{"formula": "Fe2W2Ni", "sg": "Cmmm", "xc": "DFT (PBE)", "remark": "doubtful: it includes the strain energy of another functional's geometry", "mixing enthalpy with respect to Fmmm Fe₄Ni and Fmmm W₄Ni [meV per atom]": 77.14}
{"formula": "Zn₅S₂Te₃", "sg": "R3m, #160", "case": "(112̄0) surface plane, 4.1 Å thick layer", "xc": "DFT (PBEsol)", "surface formation energy [J/m^2]": 0.24}